Crystal	Symmetry	System	Functional	Remark	Result
potassium palladium sulfide K2PdS2	Pbam	-	PBEsol	-	electron effective mass 0.75 electron masses
Pb2Ti4O9ClF	Cm	-	r²SCAN	-	volume 13.7 Å³ per atom
erbium silver tungsten oxide ErAgW2O8	C2/m	molybdenum-on-tungsten substitution (4-fold site), 1-in-4 replacement	r²SCAN	-	net spin moment of the cell 6 μB; largest spin moment on one atom 2.929 μB
GeS2	I-42d	Rh substituting for Ge, 1 in 10	LDA	doubtful: it includes the strain energy of another functional's geometry	substitution energy 2.04 eV